{"formula": "amorphous In-Ga mixed oxide with a molar In-to-Ga ratio of 1:5", "case": "O atom (bonded to 3 Ga; 3.46 Å from the defect) at an O vacancy (charge +2; the missing O was bonded to 3 Ga; nearest metals Ga at 2.1 Å, Ga at 2.5 Å, Ga at 2.8 Å, Ga at 3.1 Å and Ga at 3.2 Å)", "xc": "HSE06 on r²SCAN geometries", "remark": "such values missed their lab check; a learned potential made the glass", "oxygen-17 quadrupolar coupling C_Q [MHz]": 5.22}
{"formula": "HfZrO4", "sg": "Pc", "case": "Si on Hf's site next to a vacancy of O, on the O site with 2 Hf + 1 Zr neighbours at a mean 2.11 Å, net spin 0 μB at charge 0 and 1 μB at charge -1, in a metastable form at charge 0", "xc": "HISS", "remark": "such values missed their lab check", "E(q = 0, Req of q = -1) − E(q = 0, Req of q = 0) [eV]": 1.13, "E(q = -1, Req of q = 0) − E(q = -1, Req of q = -1) [eV]": 1.16}